{"compound": "bond cleavage in MoOCl3* yielding MoCl3* and O* on the Mo/N-terminated (001) facet of β-phase Mo2N", "method": "rev-vdW-DF2", "remark": "this method puts whole depositions too far uphill", "surface reaction energy ΔE, each adsorbate in its own cell [eV]": 0.98}
{"compound": "gas-phase reaction N(CH3)3 → CH3N(CH2)CH3 + H", "method": "ωB97M(2)//PBE0-D3(BJ)", "remark": "not checked against measurements", "heat of reaction, ΔH, at 298 K [kJ/mol]": 386.5}
{"compound": "a-In–Ga–Zn–O with cation ratio In:Ga:Zn = 4:1:1", "system": "In atom (bonded to 5 O; 3.32 Å from the defect) at interstitial H (charge +1; as a hydroxyl; nearest metals In at 2.7 Å, Ga at 2.7 Å, In at 2.7 Å, In at 2.8 Å and In at 2.9 Å)", "method": "r²SCAN", "remark": "not checked against measurements; a learned potential made the glass; without the cell's charged background, about 0.2 eV higher per unit of positive charge; with the core hole its sign may differ", "initial-state chemical shift of the In 1s binding energy from its mean in the defect-free film [eV]": 0.04, "initial-state In 1s core-level shift (CLS) from the same atom's binding energy in the pristine structure [eV]": 0.14}
{"compound": "Al–ligand bond cleavage on Al-terminated Al3Ti(110) (Al(N(CH3)2)Br* → AlBr* + N(CH3)2*)", "method": "harmonic transition-state theory on optB88-vdW//rev-vdW-DF2", "remark": "the same calculation in rev-vdW-DF2 missed its lab check on barriers", "log10 of the rate constant of the forward reaction in s⁻¹ at 200 °C": 3.1, "log10 of the rate constant of the forward reaction in s⁻¹ at 300 °C": 4.9, "log10 of the rate constant of the forward reaction in s⁻¹ at 400 °C": 6.2, "common logarithm of the rate constant of the back reaction in s⁻¹ per site, at 300 °C and unit coverages": 8.7}
{"compound": "amorphous In-Ga-O with In:Ga = 3:1", "system": "H atom (neighbours Ga at 1.66 Å (which has 4 O), In at 2.07 Å (5 O); nearest O at 2.39 and 2.69 Å; H at 2.10 Å) at an O vacancy holding two H (charge 0; as two H on metals; the missing O was bonded to 2 In and 2 Ga; nearest metals Ga at 2.1 Å, In at 2.1 Å, Ga at 2.2 Å, In at 2.5 Å and Ga at 3.3 Å)", "method": "HSE06 on r²SCAN geometries", "remark": "such values missed their lab check, which had only other elements; a learned potential made the glass", "nuclear quadrupole coupling constant C_Q of ²H [MHz]": 0.050, "asymmetry η_Q of the quadrupole coupling tensor": 0.48}
{"compound": "amorphous Ga-Zn-O with Ga:Zn = 2:1", "system": "Ga atom (bonded to 4 O; 3.78 Å from the defect) at an O vacancy (charge +2; the missing O was bonded to 3 Ga; nearest metals Ga at 2.0 Å, Ga at 2.2 Å, Ga at 2.4 Å, Zn at 3.1 Å and Ga at 3.1 Å)", "method": "r²SCAN", "remark": "such values missed their lab check; a learned potential made the glass", "nuclear quadrupole coupling constant C_Q of ⁷¹Ga [MHz]": -19.6, "asymmetry η_Q of the quadrupole coupling tensor": 0.82}
{"compound": "CO2 on Al/Ir-terminated IrAl(110)", "method": "rev-vdW-DF2", "remark": "this method missed its lab check on binding energies", "ΔG_ads (harmonic approximation, 200 °C, 10 Pa) [eV]": 0.71, "ΔG_ads (harmonic approximation, 300 °C, 10 Pa) [eV]": 0.97, "ΔG_ads (harmonic approximation, 400 °C, 10 Pa) [eV]": 1.22}
{"compound": "gas-phase dissociative electron attachment e⁻ + InCl2(NEtMe) → InCl(NEtMe) + Cl⁻", "method": "r²SCAN-D4//ωB97X-D3(BJ)", "remark": "not checked against measurements", "thermodynamic threshold energy at 0 K [eV]": 0.02}